Computed values

## CoPd in P-6m2, 1 + 1 superlattice
CHGNet 0.3.0 (machine-learned potential) results
volume per atom: 13.4 A^3/atom

## Sc$_2$NbVSi$_4$ in Pm, 2/2 superlattice
PET-OMAD-S (machine-learned potential) results
volume per atom: 15.6 A^3/atom

## LuTlPI, free-standing 2D crystal, bilayer, 180° twist, Tl on top of I
DFT-HSE06 results
remark: doubtful: the run may have ended in a false, metastable or unconverged electronic or spin state
IP: 5.73 eV

## CoO2, sheet
PBE+D3(BJ) results
net spin moment: 0.33 Bohr magnetons per atom

## KTlTeCl$_6$ in R-3m, 2/2 superlattice
PET-OMat-S (machine-learned potential) results
formation energy from the elements: -1.23 eV/atom

## GaBIn$_2$P$_4$ in P-4m2, 3/3 superlattice
DFT-PBE results
formation energy from the elements: -0.06 eV/atom

## CoNiGeSi in P2$_1$/m, 1/1 superlattice
MACE-MPA-0 (machine-learned potential) results
Hill shear modulus: 71.72 GPa
VRH Young's modulus: 186.4 GPa
highest Γ-point phonon frequency of the simulation cell: 358.5 1/cm

## Ga$_2$PSb in Cm
DFT-PBEsol results
volume per atom: 24.0 A^3/atom

## W in Im-3m
DFT-PBEsol results
density of electronic states g(E) within roughly 0.4 eV on either side of the Fermi level: 0.469 states/eV per atom

## ZrSeTe, free-standing 2D crystal, bilayer, 180° twist, Se on top of Zr
DFT-r2SCAN results
remark: doubtful
work function φ: 4.95 eV

## Hg$_2$TeSe in P3m1, 1/1 superlattice
DFT-PBE results
computed E$_{gap}$: 0.00 eV

## HfSTe, free-standing 2D crystal, bilayer, 180° twist, S on top of Hf
DFT (LDA) results
work function φ: 5.55 eV

## cubic CsPbCl$_3$ in Pm-3m
DFT-PBEsol results
hole eff. mass (directional harmonic avg.): 0.177 m0

## CoNiCu$_2$Al$_4$ in P4/mmm, 2/2 superlattice
DFT-PBE results
volume per atom: 12.6 A^3/atom

## TiSe$_2$, free-standing 2D crystal, bilayer, 0° twist, Se atop Ti
DFT-HSE06 results
remark: doubtful
electron affinity (EA): 5.46 eV

## MnBi$_2$Te$_4$, free-standing 2D crystal, parallel bilayer, Te-on-Te stacking
PET-OMat-S+D3(BJ) (machine-learned potential) results
bilayer binding energy: 0.213 J/m²

## MoTe$_2$, free-standing 2D crystal
MACE-MPA-0 (machine-learned potential) results
remark: doubtful: it includes the strain energy of another functional's geometry
formation energy from the elements: -0.31 eV/atom

## LiCdB$_2$ in P-6m2, 1/1 superlattice
DFT-PBE results
remark: doubtful: it includes the strain energy of another functional's geometry
formation energy from the elements: 0.23 eV/atom

## ZrHfTiPdSi$_4$ in Pm, 2/2 superlattice
DFT (LDA) results
remark: doubtful: it includes the strain energy of another functional's geometry
formation energy from the elements: -0.68 eV/atom

## ZrS$_2$, free-standing 2D crystal, untwisted bilayer, S over a subsurface S site of the other layer
DFT-PBE results
computed minimum vertical band gap: 1.499 eV

## ZrNBr, free-standing 2D crystal, bilayer, 180° twist, Br on top of N
DFT-HSE06 results
computed E$_{gap}$: 2.53 eV

## BaNi$_2$AsP in Cmme, 2/2 superlattice
DFT-PBE results
computed E$_{gap}$: 0.00 eV

## Bi2S3, sheet, two layers, parallel, S over Bi
revPBE+D3(BJ) results
computed minimum vertical band gap: 0.897 eV

## TaTiNb$_2$C$_2$ in P3m1, 2/2 superlattice
RPBE results
density of electronic states g(E) within roughly 0.4 eV on either side of the Fermi level: 0.587 states/eV per atom

## WNbMo2 in Fm-3m
RPBE results
density of electronic states g(E) within roughly 0.4 eV on either side of the Fermi level: 0.502 states/eV per atom

## monoclinic ordered SnS0.25Se0.25Te0.5 in No. 6
rev-vdW-DF2 results
formation energy from the elements: -0.38 eV/atom

## InAl2PAs2 in Imm2
PET-OMAD-S (machine-learned potential) results
volume per atom: 23.6 A^3/atom

## SnBiSbS$_4$, free-standing 2D crystal, bilayer, 0° twist, S atop Sb
DFT (LDA) results
remark: doubtful
IP: 5.86 eV

## PdNiTe$_2$Se$_2$ in P2, 2/2 superlattice
DFT-PBEsol results
formation energy from the elements: -0.28 eV/atom

## InGaSSe, sheet
PBE+D3(BJ) results
computed E$_{gap}$: 1.36 eV

## ZrAlFe$_4$ in Pmma, 2/2 superlattice
MACE-MPA-0 (machine-learned potential) results
volume per atom: 13.6 A^3/atom

## TiGaAl$_2$As$_4$ in P-4m2
PET-OMat-S (machine-learned potential) results
bulk modulus B: 62 GPa